| Compound | Symmetry | Case | Method | Remark | Result |
|---|---|---|---|---|---|
| beta-silicon nitride | P6₃/m, no. 176 | carbon-silicon pair (C_N–Si_N), charge +1, spin 1/2, on the N site with 3 Si at a mean 1.73 Å and the N site with 3 Si at a mean 1.73 Å, about C1 symmetry, nucleus: Si with 3 N at 1.73 to 1.76 Å and 1 C at 1.86 Å, 2.88 Å from the atom with the most spin | DD-PBE0 on HSE06 geometries | this charge is never the stable one | ∫(ρ↑ − ρ↓) dV over the atom's Voronoi cell 0.009 electrons |
| h-boron nitride | P6₃/mmc, no. 194 | nitrogen-vacancy pair (N_B–V_B), at the measured lattice, charge -2, spin 1/2, about C1 symmetry, nucleus: N with 1 N at 1.42 Å and 2 B at 1.44 to 1.47 Å, 1.42 Å from the atom with the most spin | PBEsol on HSE06 geometries | - | isotropic part of the nitrogen-14 hyperfine tensor -1.80 MHz; dipolar hyperfine coupling T of ¹⁴N (A∥ = A_iso + 2T) 2.04 MHz; ¹⁴N NQCC 4.53 MHz; ∫(ρ↑ − ρ↓) dV over the atom's Voronoi cell 0.037 electrons |
| monoclinic Bi1 Sb1 Te3 | P2/m, no. 10 | ruthenium dopant on an antimony site, alloy with ordered site occupancies | r2SCAN+rVV10 with HSE06 band edges | an unsure finite-size correction; spin-orbit coupling matters here, and is left out; less sure for a partly filled d or f shell; this method missed its lab check | charge-state transition level (0/-1) referenced to the VBM 0.15 eV; charge-state transition level (0/-1) under the CBM 0.45 eV |
| aqueous conversion of [Fe(C9H6NO)(H2O)4]²⁺ (octahedral, sextet, ligand bound by 1 phenolic O and 1 ring N) to [Fe(C9H7NO)(OH)(H2O)4]²⁺ (octahedral, sextet, ligand bound by 1 phenolic O, protonated at ring N) | - | balanced by liquid water; ligand, in any protonation state: 8-hydroxyquinolinate | ωB97M-V/SMD//B3LYP-D4 with 12 explicit outer waters and a learned potential's vibrations | not checked against measurements; unsure by about 10 kJ/mol; a ligand is largely a radical, so the oxidation state is only formal | standard Gibbs free energy change at 25 °C 18.0 kJ mol⁻¹ |
| reaction SiH3N(CH3)2* → N(CH3)2* + SiH3* on Ru/Si-terminated CsCl-type RuSi(110) precovered with 12.3 O per nm² | - | slab cell with a surface area of 0.97 nm² | RPBE//rev-vdW-DF2 | the surface itself rearranges; the layer rearranges into a lower form than its reference; an adsorbed state may be short-lived; it may split as it lands; counts from the reactant's rearranged layer; the top may be too high, as its layer is in a higher form than the reactant's; the search may have missed a lower arrangement of the layer; may include a further rebuilding of the surface; the reactant is unbound in this method, so this means little | forward barrier Ea,fwd, referenced to the adsorbed reactant 2.68 eV |
| cubic ZrC (zirconium monocarbide) | Fm3̄m, no. 225 | palladium dopant on a carbon site | PBEsol on r2SCAN geometries | not checked against measurements | heat of solution of palladium (references: bulk Pd, diamond-phase carbon) 3.46 eV |
| Ag at the (10-13)[1-210] symmetric tilt grain boundary in hcp Ru | - | substituting for Ru, 1.5 solute atoms per nm² | PBEsol + Landauer transport | the same calculation in r2SCAN missed its lab check on pure metals' clean boundaries; may not be converged | solute-induced increase in specific grain boundary resistance 0.079 fΩ m²; AR 0.399 fΩ m²; R̄ 41.1 %; Landauer–Büttiker conductance per unit area 1.031 ×10¹⁵ S/m² |
| *CH₂CCH₂O → *CHCCH₂O + *H over Co(0001) | - | - | harmonic transition-state theory on rev-vdW-DF2 | this method missed its lab check on barriers | base-10 logarithm of the forward reaction rate constant in s⁻¹ at 200 °C 11.4; base-10 logarithm of the forward reaction rate constant in s⁻¹ at 300 °C 11.7; base-10 logarithm of the forward reaction rate constant in s⁻¹ at 400 °C 11.8; log10 of the backward rate constant in site⁻¹ s⁻¹ at 300 °C and unit coverages 5.4 |
| 4H-silicon carbide | P6₃mc, no. 186 | beryllium-fluorine pair (Be_Si–Fᵢ), 4H polytype, charge -1, C1 symmetry, local vibrational mode: the 3rd highest of 5, in a phonon gap | HSE06 at r2SCAN's lattice | its lab check passed, but had no case like this | harmonic frequency 723 cm-1 |
| homogeneous gas-phase silylation step ReF₆ + Si₂Cl₆ → Re(SiCl₃)F₅ + SiCl₃F | - | - | PBE0-D3(BJ)//ωB97X-D3(BJ) | not checked against measurements; strong spin-orbit coupling is left out | ΔrH(298 K) -62.9 kJ mol⁻¹ |
| amorphous SiO2 with 1.4 free OH per nm² | - | etch step (*O)2SiF2 + HF(g) + H2O(g) → (*O)SiF3 + *OH + H2O(g) (HF breaking the Si-O back bond, with H2O as the proton's relay; once the site has reacted with 1 HF), at the Si that starts bonded to F at 1.58, F at 1.58, O at 1.59 and O at 1.61 Å, whose 1.61 Å bond breaks, 1.45 nm² cell | RPBE//r2SCAN+rVV10 | not checked against measurements; one patch of a glass that a learned potential made; one site of one small amorphous model; the surface is metastable, as it has a lower form | co-adsorption energy of the two reactant molecules (negative if bound) -0.64 eV; reaction energy before product desorption (relative to isolated reactants) -0.80 eV |
| reaction Ni(acac)2* → Ni(CH3C(O)CHC(CH2)O)(acac)* + H* on Al-terminated NiAl(100) | - | acac: acetylacetonate | optB88-vdW//rev-vdW-DF2 | the same calculation in rev-vdW-DF2 missed its lab check | forward barrier Ea,fwd, referenced to the adsorbed reactant 0.81 eV; TS energy vs. gas-phase reactant -6.06 eV |
| H-passivated Si(100)-2×1 surface made up of H–Si–Si–H dimers | - | band of the O-C stretch of CH3 bonded to O (mixed with the rock of CH3 bonded to O; one mode per cell) at the reacting site after the step Si-H* + Hf(MeCp)2Me(OMe) → Si-Hf(MeCp)2(OMe)* + CH4, 1.2 nm² per periodic cell | rev-vdW-DF2 | the product may have lower forms | average bond length for the stretching mode 1.398 Å |
| hydroxylated wurtzite ZnO(0001) surface with 5.6 OH per nm² in bridge sites | - | O atom (in HO2; bonded to H and O, and to Zn of the surface; accepting an H bond from O, donating an H bond to O) of reacted H2O2 (split into HO2 (on Zn) and H (on O)), areal coverage of 0.92 per square nanometer | r2SCAN ΔSCF on r2SCAN+rVV10 geometries | the slab has an unscreened polarization field; other products may be lower | final-state contribution to the O 1s core-level shift relative to the substrate peak 0.99 eV |
| Ga₂O₃ (amorphous) | - | Ga atom (bonded to 5 O; 3.80 Å from the defect) at an O vacancy holding two H (charge 0; as two H on metals; the missing O was bonded to 3 Ga; nearest metals Ga at 1.8 Å, Ga at 1.9 Å, Ga at 2.0 Å, Ga at 2.8 Å and Ga at 3.2 Å) | r2SCAN meta-GGA | not checked against measurements; a learned potential made the glass; with the core hole its sign may differ | Ga 1s BE shift (initial state only) vs. mean Ga BE of the defect-free film 0.07 eV; initial-state Ga 1s core-level binding energy shift relative to the same atom in the defect-free structure 0.07 eV |
| anatase TiO₂(001) hydroxylated to 4.7 terminal OH groups/nm² | - | surface O atom (bonded to Ti, and to Ti of the adsorbate; level with the adsorbate-free surface's top heavy atom) beside the adsorbed product of the step O-H* + TiF4 → O-TiF3* + HF, areal coverage of 0.78 per square nanometer | r2SCAN ΔSCF on r2SCAN+rVV10 geometries | its lab check passed, but had no case like this; the real surface's full reconstruction is left out; the product may have lower forms | O 1s binding energy (referenced to the vacuum level of the adsorbate-free surface, calibrated to one measured line) 535.78 eV; O 1s BE shift from the substrate signal 0.13 eV; O 1s XPS shift due to initial-state effects, measured from the substrate's own peak -0.31 eV; final-state contribution to the O 1s core-level shift relative to the substrate peak 0.44 eV |
| zinc-blende gallium(III) arsenide | F4̄3m, no. 216 | chromium dopant on a gallium site, charge -1, spin 2, about Cs symmetry, nucleus: As with 3 Ga at 2.41 to 2.43 Å and 1 Cr at 2.51 Å, 2.51 Å from the atom with the most spin | HSE06 hybrid DFT | the isotropic part lacks core polarization; in a test radical the isotropic part was over 25% off the all-electron value | smallest-magnitude principal value of the ⁷⁵As hyperfine tensor -11.7 MHz; intermediate-magnitude principal value of the ⁷⁵As hyperfine tensor -12.9 MHz; ⁷⁵As A-tensor principal value A3 (ordered by increasing magnitude) -21.1 MHz |
| InMe3 adsorbed on bare amorphous HfO2 | - | 0.84 intact molecules per nm² | HSE06-D3//r2SCAN+rVV10 | not checked against measurements; one small patch, and a learned potential made the glass; at best metastable, as a reacted form is lower in r2SCAN+rVV10 | ΔE_ads (negative means binding) -1.87 eV |
| O_C + H near the SiO₂/4H-SiC interface on the (112̄0) face | - | 2.5 Å from interface 1, 4H-SiC side | HISS | one site in one model; shallow levels aren't counted; includes a wider rearrangement of the stack | trap charge state in equilibrium with EF at Ev of 4H-SiC 2 e; lowest-formation-energy charge state at the 4H-SiC conduction band minimum -1 e |
| Zn/La co-doped BaZrO₃ perovskite (1 Zn replacing Zr and 2 La replacing Ba per 8 f.u.) | - | 0 K clamped monodomain response, lowest-energy atomic arrangement found, zero-stress geometry in P1, axes apc ≤ bpc ≤ cpc | DFT-LDA | the same calculation in r2SCAN+rVV10 missed its lab check; the cell is polar, so this may be a frozen ferroelectric's response | smallest eigenvalue of the static dielectric tensor 36.3; middle principal value of the diagonalised static permittivity tensor 37.5; max. principal static k-value 47.3 |
| β-ZrF₄(100) bearing one additional ZrF₄ unit | - | reaction ZrH2* + F* + SiH4(g) → ZrH3* + SiH3F(g) at the added Zr atom (originally bonded to 6 F), 1.54 nm² slab cell | r2SCAN+rVV10 | not checked against measurements | energy change on ligand uptake 0.93 eV |
| cubic Mo (molybdenum) | Im3̄m, no. 229 | random substitution of molybdenum by zirconium, defect-to-lattice-site ratio 3.0:100, frozen ions, orientationally averaged | LDA + Kubo-Greenwood on PBEsol geometries | - | residual (zero-temperature) resistivity 3.6 μΩ-cm; ratio of residual resistivity ρ0 to defect content 1.2 μΩ cm per % of sites |
| cubic Al₃Sc (scandium trialuminide) | Pm3̄m, no. 221 | F atoms randomly occupying interstitial sites, concentration of 2.9 per 100 host sites | r2SCAN on PBEsol geometries | the interstitials may not be on their most stable site | DOS at EF 0.31 states/(eV atom) |
| bare Pd(111) | - | surface Pd atom (bonded to 9 Pd, and to Mg of the adsorbate; level with the adsorbate-free surface's top heavy atom; one of 3 alike) beside reacted MgCp2 (split into C5H5Mg (on Pd) and C5H5 (on Pd)), coverage 0.95 per nm² | r2SCAN+rVV10 | other products may be lower | lower end of the Pd–Pd bond-length range 2.72 Å; max. Pd-Pd bond distance 2.80 Å; Pd–Mg bond length to the adsorbate 2.62 Å |